DFT results

Task: estimate the transition-state theory on optB88-vdW//r²SCAN+rVV10 result for MoCl5 adsorbed on a full inhibitor layer of (dimethylamino)trimethylsilane (bound by SiMe3(NMe2) + H* → SiC3H9* + C2H7N; 2.5 per nm²), less one molecule per cell, on disordered RuO2 layer on Ru(0001), with 3.8 OH per nm² (a model of ruthenium's native oxide) (slab cell with a surface area of 1.57 nm²) (remark: not checked against measurements; its electronic state is in doubt; one patch of a glass that a learned potential made; with estimated vibrations).
Answer: Arrhenius activation energy of molecular desorption at 400 °C 1.70 eV, log10 k_des (k_des in s⁻¹) for desorption of the intact molecule at 250 °C 2.6, log10 k_des (k_des in s⁻¹) for desorption of the intact molecule at 400 °C 6.3 and log10 k_des (k_des in s⁻¹) for desorption of the intact molecule at 550 °C 8.6